First-principles data

Crystal & Space group & Theory & Formation enthalpy [eV per atom] \\
\hline
Tl$_2$PmTbSe$_4$ & P2/m, no. 10 & r²SCAN+rVV10 & -1.60 \\
KLi$_4$Cu$_3$F$_{12}$ & Im$\bar{3}$, no. 204 & DFT-r2SCAN & -2.47 \\